DFT results

When MoCl5 adsorbed on a full inhibitor layer of (dimethylamino)dimethyl(octyl)silane (bound by SiMe2(nOct)(NMe2) → SiC11H26N* + CH3*; 1.3 per nm²), less one molecule per cell, on bare W(110) (1.48 nm² cell) is calculated with transition-state theory on r2SCAN+rVV10 (remark: not checked against measurements; the inhibitors move aside, over an unknown barrier; with estimated vibrations), the Arrhenius E_des for intact molecular desorption at 400 °C is 6.77 eV, the log10 of the attempt frequency for molecular desorption in s⁻¹ at 400 °C is 18.7, the log10 of the rate constant for non-dissociative desorption in s⁻¹ at 250 °C is -46.5, the log10 of the rate constant for non-dissociative desorption in s⁻¹ at 400 °C is -32.0 and the log10 of the rate constant for non-dissociative desorption in s⁻¹ at 550 °C is -22.8.

When tricarbonyl(trimethylenemethane)ruthenium adsorbed on a full inhibitor layer of butylphosphonic acid (bound by BuPO3H2 + OH* → PC4H10O3* + H2O; 3.4 per nm²), less one molecule per cell, on a-SiO₂ slab with 4.1 surface OH per nm² (1.45 nm² surface unit cell) is calculated with transition-state theory on rev-vdW-DF2//r2SCAN+rVV10 (remark: not checked against measurements; one patch of a glass that a learned potential made; the slab has a lower form; with estimated vibrations), the Arrhenius E_des for intact molecular desorption at 250 °C is 0.49 eV, the log10 of the rate constant for non-dissociative desorption in s⁻¹ at 150 °C is 11.7 and the log10 of the rate constant for non-dissociative desorption in s⁻¹ at 250 °C is 12.9.

We ran transition-state theory on rev-vdW-DF2//r2SCAN+rVV10 on bis(ethylcyclopentadienyl)ruthenium adsorbed on a full inhibitor layer of C6H6 (bound by C6H6 → C6H6*; 2.5 per nm²), less one molecule per cell, on bare ruthenium(0001) (1.57 nm² surface unit cell) (remark: not checked against measurements; with estimated vibrations) and found that its Arrhenius E_des for intact molecular desorption at 250 °C is 0.65 eV, its log10 of the rate constant for non-dissociative desorption in s⁻¹ at 150 °C is 10.4, its log10 of the rate constant for non-dissociative desorption in s⁻¹ at 250 °C is 12.0 and its log10 of the rate constant for non-dissociative desorption in s⁻¹ at 350 °C is 13.0.

We ran transition-state theory on r2SCAN+rVV10 on bis(ethylcyclopentadienyl)ruthenium adsorbed on a full inhibitor layer of bis(dimethylamino)dimethylsilane (bound by SiMe2(NMe2)2 + H* → SiC4H12N* + C2H7N; 1.8 per nm²) on a-Al₂O₃ slab with 7.2 surface OH per nm² (1.11 nm² surface unit cell) (remark: not checked against measurements; one patch of a glass that a learned potential made; the slab has a lower form; with estimated vibrations) and found that its Arrhenius E_des for intact molecular desorption at 250 °C is 0.60 eV, its log10 of the attempt frequency for molecular desorption in s⁻¹ at 250 °C is 18.2, its log10 of the rate constant for non-dissociative desorption in s⁻¹ at 150 °C is 11.1 and its log10 of the rate constant for non-dissociative desorption in s⁻¹ at 250 °C is 12.5.

We ran transition-state theory on ωB97M-V//r2SCAN+rVV10 on HfCl4 adsorbed on a full inhibitor layer of butanal (bound by butanal → C4H8O*; 0.9 per nm²) on amorphous Si3N4 with 4.3 NH2 and 4.3 NH per nm² (1.16 nm² cell) (remark: not checked against measurements; one patch of a glass that a learned potential made; the slab has a lower form; with estimated vibrations) and found that its Arrhenius E_des for intact molecular desorption at 250 °C is 2.06 eV, its log10 of the rate constant for non-dissociative desorption in s⁻¹ at 150 °C is -5.7, its log10 of the rate constant for non-dissociative desorption in s⁻¹ at 250 °C is -1.0 and its log10 of the rate constant for non-dissociative desorption in s⁻¹ at 350 °C is 2.2.

We ran transition-state theory on optB88-vdW//r2SCAN+rVV10 on bis(ethylbenzene)molybdenum adsorbed on a full inhibitor layer of bis(dimethylamino)dimethylsilane (bound by SiMe2(NMe2)2 → SiC4H12N* + C2H6N*; 1.1 per nm²), less one molecule per cell, on bare TiN(100) surface (1.78 nm² surface unit cell) (remark: not checked against measurements; a structure isn't fully relaxed; with estimated vibrations) and found that its Arrhenius E_des for intact molecular desorption at 250 °C is 1.03 eV, its log10 of the rate constant for non-dissociative desorption in s⁻¹ at 150 °C is 6.5, its log10 of the rate constant for non-dissociative desorption in s⁻¹ at 250 °C is 8.8 and its log10 of the rate constant for non-dissociative desorption in s⁻¹ at 350 °C is 10.4.

We ran transition-state theory on rev-vdW-DF2//r2SCAN+rVV10 on tetrakis(dimethylamido)hafnium adsorbed on a full inhibitor layer of chlorotrimethylsilane (bound by SiMe3Cl + H* → SiC3H9* + HCl; 2.5 per nm²), less one molecule per cell, on amorphous HfO2 with 6.7 OH per nm² (1.19 nm² cell) (remark: not checked against measurements; one patch of a glass that a learned potential made; with estimated vibrations) and found that its Arrhenius E_des for intact molecular desorption at 250 °C is 0.80 eV, its log10 of the rate constant for non-dissociative desorption in s⁻¹ at 150 °C is 9.5, its log10 of the rate constant for non-dissociative desorption in s⁻¹ at 250 °C is 11.3 and its log10 of the rate constant for non-dissociative desorption in s⁻¹ at 350 °C is 12.6.

We ran transition-state theory on r2SCAN+rVV10 on HfCl4 adsorbed on a full inhibitor layer of bis(dimethylamino)dimethylsilane (bound by SiMe2(NMe2)2 → SiC6H17N2* + ½ H2; 2.0 per nm²) on bare molybdenum(110) (1.54 nm² surface unit cell) (remark: not checked against measurements; it binds more strongly between the inhibitors; rates may be too high at low temperature; with estimated vibrations) and found that its Arrhenius E_des for intact molecular desorption at 250 °C is 0.40 eV, its log10 of the attempt frequency for molecular desorption in s⁻¹ at 250 °C is 16.5, its log10 of the rate constant for non-dissociative desorption in s⁻¹ at 150 °C is 11.6 and its log10 of the rate constant for non-dissociative desorption in s⁻¹ at 250 °C is 12.6.

We ran transition-state theory on optB88-vdW//r2SCAN+rVV10 on HfCl4 adsorbed on a full inhibitor layer of (dimethylamino)trimethylsilane (bound by SiMe3(NMe2) → SiC5H14N* + ½ H2; 2.0 per nm²), less one molecule per cell, on bare copper(100) (1.01 nm² surface unit cell) (remark: not checked against measurements; with estimated vibrations) and found that its Arrhenius E_des for intact molecular desorption at 250 °C is 1.42 eV, its log10 of the rate constant for non-dissociative desorption in s⁻¹ at 150 °C is -0.3, its log10 of the rate constant for non-dissociative desorption in s⁻¹ at 250 °C is 3.0 and its log10 of the rate constant for non-dissociative desorption in s⁻¹ at 350 °C is 5.2.